| Crystal | Case | Method | Remark | Result |
|---|---|---|---|---|
| clean wurtzite ZnO(10-10) | ordered monolayer of the phosphonic acid C6H7O3P (R-PO(OH)2 → RPO3H* + H*, R = phenyl, H* on a surface anion), coverage 3.98 molecules nm⁻², 2 per surface cell | rev-vdW-DF2 | protons moved, so the layer isn't quite the equation's product | mean number of bonds to the surface 2 per molecule; mean bond length from the molecule's O to the surface's Zn 2.03 Å |
| Ge(100)-(2×1), with one H on each dimer atom | ordered monolayer of the alkene C14H12 (Ge-H* + R-CH=CH2 → Ge-CH2CH2R*, R = biphenyl-4-yl), 3.13 molecules per nm², 2 per cell | rev-vdW-DF2 | - | mean number of bonds to the surface 1 per molecule; mean bond length from the molecule's C to the surface's Ge 2.00 Å |
| bare W(110) | ordered monolayer of the carboxylic acid C12H24O3 (R-COOH → RCOO* + ½ H2, R = 11-hydroxyundecyl), 4.72 molecules per nm², 1 per cell | rev-vdW-DF2 | a carboxylate has bent over, and binds through its carbon too | mean number of bonds to the surface 6 per molecule; mean bond length from the molecule's C to the surface's W 2.47 Å |
| pristine (10-10) face of AlN | ordered monolayer of the carboxylic acid C7H6O2 (R-COOH → RCOO* + H*, R = phenyl, H* on a surface anion), coverage 2.59 molecules nm⁻², 2 per surface cell | rev-vdW-DF2 | - | mean number of bonds to the surface 2 per molecule; mean bond length from the molecule's O to the surface's Al 1.88 Å |